Q: What does optB88-vdW//rev-vdW-DF2 give for the reaction WOCl4(g) + 8/17 (CH3)3CNH2(g) → W(s) + 5/17 CH3CCH(g) + CO(g) + 4/17 N2(g) + 4 HCl(g) (remark: this method missed its lab check, putting depositions too far uphill)?
A: The electronic reaction energy ΔEr is 4.89 eV, the reaction Gibbs energy at 200 °C with all gaseous species at partial pressures of 1 bar is 1.64 eV, the reaction Gibbs energy at 300 °C with all gaseous species at partial pressures of 1 bar is 1.07 eV and the reaction Gibbs energy at 400 °C with all gaseous species at partial pressures of 1 bar is 0.50 eV.